{"formula": "RhBiTe", "sg": "P2₁3, No. 198", "xc": "r2SCAN", "mean Bader basin volume (Bi) [Å³]": 24.9, "mean Bader basin volume (Rh) [Å³]": 19.2, "mean Bader basin volume (Te) [Å³]": 26.7}
{"formula": "SrLaON", "sg": "R3m", "xc": "r2SCAN", "mean Bader basin volume (Sr) [Å³]": 17.6, "mean Bader basin volume (La) [Å³]": 19.9, "mean Bader basin volume (O) [Å³]": 16.7, "mean Bader basin volume (N) [Å³]": 18.4}
{"formula": "RaPrCuS3", "sg": "Cmcm", "xc": "r2SCAN+rVV10", "mean Bader basin volume (Ra) [Å³]": 29.9, "mean Bader basin volume (Pr) [Å³]": 19.1, "mean Bader basin volume (Cu) [Å³]": 14.1, "mean Bader basin volume (S) [Å³]": 29.4}
{"formula": "α-YPS", "xc": "r2SCAN", "mean Bader basin volume (Y) [Å³]": 12.3, "mean Bader basin volume (Si) [Å³]": 2.8, "mean Bader basin volume (O) [Å³]": 14.5}
{"formula": "GaIn₈Pt₃", "sg": "Pm3̄m, No. 221", "xc": "r2SCAN", "mean Bader basin volume (Pt) [Å³]": 25.8, "mean Bader basin volume (In) [Å³]": 21.1, "mean Bader basin volume (Ga) [Å³]": 21.6}
{"formula": "lead disulfide", "sg": "Pnnm, No. 58", "xc": "r2SCAN+rVV10", "mean Bader basin volume (Pb) [Å³]": 25.7, "mean Bader basin volume (S) [Å³]": 28.4}
{"formula": "YN₅H₂₇B₃", "sg": "P6₃, No. 173", "xc": "r2SCAN+rVV10", "mean Bader basin volume (N) [Å³]": 16.0, "mean Bader basin volume (H) [Å³]": 7.0, "mean Bader basin volume (Y) [Å³]": 13.7, "mean Bader basin volume (B) [Å³]": 3.7}
{"formula": "Sn₃Pd₅", "sg": "Cmmm, No. 65", "xc": "r2SCAN", "mean Bader basin volume (Pd) [Å³]": 17.3, "mean Bader basin volume (Sn) [Å³]": 16.9}
{"formula": "C₁₂H₁₃BrO₂", "sg": "C2, No. 5", "xc": "r2SCAN+rVV10", "mean Bader basin volume (C) [Å³]": 9.0, "mean Bader basin volume (H) [Å³]": 6.4, "mean Bader basin volume (O) [Å³]": 15.7, "mean Bader basin volume (Br) [Å³]": 37.2}
{"formula": "C₁₀H₂₂N₄O₈", "sg": "P1, No. 1", "xc": "r2SCAN+rVV10", "mean Bader basin volume (C) [Å³]": 7.0, "mean Bader basin volume (H) [Å³]": 3.8, "mean Bader basin volume (O) [Å³]": 16.9, "mean Bader basin volume (N) [Å³]": 15.2}
{"formula": "SnPd₆Cr", "sg": "P4/mmm, No. 123", "xc": "r2SCAN", "mean Bader basin volume (Cr) [Å³]": 10.9, "mean Bader basin volume (Pd) [Å³]": 16.2, "mean Bader basin volume (Sn) [Å³]": 15.3}
{"formula": "VLi₂NaS₄", "sg": "I4̄2m, No. 121", "xc": "r2SCAN", "mean Bader basin volume (Na) [Å³]": 10.6, "mean Bader basin volume (Li) [Å³]": 3.8, "mean Bader basin volume (V) [Å³]": 9.7, "mean Bader basin volume (S) [Å³]": 36.7}